Calculated properties

Task: estimate the DFT (r2SCAN) result for a (0 1 0) slab of CaHOF (space group Pmn21, #31) (11.1 Å film).
Answer: electron affinity 1.32 eV

Q: What does PET-OMAD-S (machine-learned potential) give for a Mo atom occupying a Nb lattice site (site 2 of 2) in Ta2Nb3CN4 (space group P-6m2, #187) (1 in 12)?
A: The substitution energy is 1.34 eV.

Task: estimate the r2SCAN+SOC result for a neutral Sc-on-Pt antisite in ScPt2Zn (space group P63/mmc) (32-atom cell, from the pure elements) (remark: doubtful: it includes the strain energy of another functional's geometry).
Answer: defect formation energy 0.66 eV

Task: estimate the PBEsol+DMFT result for a Mo atom occupying a Cu lattice site in rhombohedral β-CuCNS (1 in 8).
Answer: largest lasting moment of a d shell in the paramagnet 0.625 μB and largest instantaneous moment of a d shell 1.540 μB